formula & case & functional & remark & thermodynamic energy threshold E$_{thr}$ at 0 K [eV] \\
\hline
gas-phase ion-pair formation e⁻ + Mg(NHMe)(NEtMe) → Mg(NHMe)⁻ + NEtMe⁺ (rearranged) + e⁻ & - & PBE0-D3(BJ)//ωB97X-D3(BJ) & not checked against measurements & 6.98 \\
gas-phase dissociative ionization e⁻ + Mn(iPr-amd)2 → Mn(iPr-amd)⁺ + iPr-amd + 2 e⁻ & iPr-amd: N,N'-diisopropylacetamidinato & PBE0-D3(BJ)//ωB97X-D3(BJ) & not checked against measurements & 9.78 \\
gas-phase dissociative electron attachment e⁻ + NbCl4(OiPr) → NbCl4 + OiPr⁻ & - & PBE0-D3(BJ)//ωB97X-D3(BJ) & not checked against measurements & 1.65 \\
gas-phase dissociative ionization e⁻ + NMe3 → NMe2⁺ (rearranged) + CH3 + 2 e⁻ & parent molecule: trimethylamine & B2GP-PLYP-D3(BJ)//ωB97X-D3(BJ) & this method's mean absolute error is over its lab check's limit & 8.93 \\
electron-induced dipolar dissociation of gaseous MoCl$_{5}$(NiPr$_{2}$) into Cl⁻ and MoCl$_{4}$(NiPr$_{2}$)⁺ & - & B2GP-PLYP-D3(BJ)//ωB97X-D3(BJ) & not checked against measurements & 5.04 \\
gas-phase dissociative ionization e⁻ + SnCl(NMe2) → SnCl + NMe2⁺ (rearranged) + 2 e⁻ & - & PBE0-D3(BJ)//ωB97X-D3(BJ) & not checked against measurements & 8.56 \\
gas-phase dissociative electron attachment e⁻ + PMe2(tBu) → PMe2⁻ + tBu & - & r²SCAN-D4//ωB97X-D3(BJ) & not checked against measurements & 1.95 \\
gas-phase dissociative ionization e⁻ + La(OH)(OiPr)2 → La(OiPr)2⁺ + OH + 2 e⁻ & - & r²SCAN-D4//ωB97X-D3(BJ) & not checked against measurements & 9.64 \\
AlCl₂(CH3C(NCH3)2) + e⁻ → AlCl₂⁺ + CH3C(NCH3)2 + 2 e⁻, gas phase & Me-amd: N,N'-dimethylacetamidinato & CCSD(T)//ωB97X-D3(BJ) & not checked against measurements & 13.21 \\
the gas-phase ion-pair formation e⁻ + Ge(allyl)Cl3 → Ge(allyl)Cl2⁺ + Cl⁻ + e⁻ & - & CCSD(T)//ωB97X-D3(BJ) & not checked against measurements & 7.99 \\
dissociative ionization of gaseous GeCl$_{3}$(O$_{2}$CH) into GeCl$_{2}$(O$_{2}$CH) + Cl⁺ + 2 e⁻ by electron impact & - & CCSD(T)//ωB97X-D3(BJ) & not checked against measurements & 16.76 \\
the gas-phase ion-pair formation e⁻ + MnCp(CO)2(OH2) → MnCp(CO)(OH2)⁻ (as loosely held pieces) + CO⁺ + e⁻ & - & PBE0-D3(BJ)//ωB97X-D3(BJ) & not checked against measurements; the double hybrid and the other functionals disagree & 14.37 \\
electron-induced ion-pair dissociation of gaseous Mn(SiH$_{3}$)(CO)$_{5}$ into CO⁺ and Mn(SiH$_{3}$)(CO)$_{4}$⁻ & - & r²SCAN-D4//ωB97X-D3(BJ) & not checked against measurements & 13.06 \\
gas-phase dissociative ionization e⁻ + CoH(iPr-amd) → Co(iPr-amd) + H⁺ + 2 e⁻ & iPr-amd: N,N'-diisopropylacetamidinato & PBE0-D3(BJ)//ωB97X-D3(BJ) & not checked against measurements & 16.70 \\
gas-phase dissociative electron attachment e⁻ + Ru(CO)4(NCMe) → Ru(CO)3(NCMe)⁻ (rearranged) + CO & NCMe: acetonitrile & PBE0-D3(BJ)//ωB97X-D3(BJ) & not checked against measurements & 0.10 \\
the gas-phase ion-pair formation e⁻ + Cu(acac)(PMe3) → Cu(PMe3)⁺ + acac⁻ + e⁻ & acac: acetylacetonato & PBE0-D3(BJ)//ωB97X-D3(BJ) & not checked against measurements & 6.66 \\